Lu6P3As2Bi in C2/m, No. 12 / PET-OMat-S (machine-learned potential) / ΔE_f: -1.36 eV atom⁻¹
Ti4AuAl3 in P4/mmm, No. 123 / DFT-r2SCAN / ΔE_f: -0.45 eV atom⁻¹
K2PdNiH6 in P-3m1, No. 164 / DFT-PBEsol / ΔE_f: -0.26 eV atom⁻¹
WTa3Se8 in P-6m2, No. 187 / DFT (LDA) (remark: doubtful: it includes the strain energy of another functional's geometry) / ΔE_f: -0.76 eV atom⁻¹
BaPtSi in P2_13, No. 198 / LAK (remark: doubtful: it includes the strain energy of another functional's geometry) / ΔE_f: -1.03 eV atom⁻¹
C10H10Au2Cl2N2Se2 in P-1, No. 2 / rVV10 / ΔE_f: -0.05 eV atom⁻¹
Fe9Al3O2 in P-3m1, No. 164 / DFT-r2SCAN (remark: doubtful: it includes the strain energy of another functional's geometry) / ΔE_f: -0.21 eV atom⁻¹
K2Sc2Bi2S in I4/mmm / DFT (LDA) (remark: doubtful: it includes the strain energy of another functional's geometry) / ΔE_f: -1.11 eV atom⁻¹
Cu2ZnPbS2Se2 in Fmm2, No. 42 / PET-MAD-S 1.6 (machine-learned potential) / ΔE_f: -0.45 eV atom⁻¹
Sr4TaSbN2O6 in Amm2, No. 38 / DFT-PBEsol / ΔE_f: -2.30 eV atom⁻¹
Ti8PdAuZn2 in I4/mmm, No. 139 / TM (remark: doubtful: it includes the strain energy of another functional's geometry) / ΔE_f: -0.28 eV atom⁻¹
Pb2MgSbAs in Cmc2_1, No. 36 / DFT-HSE06 / ΔE_f: -0.18 eV atom⁻¹